Computed values

We ran HSE06 on the (10-1) Er(OH)2Cl surface (#11) (Cl (out of OCl) termination above Er, O (out of OCl) and H, from the bulk band edges) (remark: 4f levels left out) and found that its VBM depth below vacuum is 9.51 eV.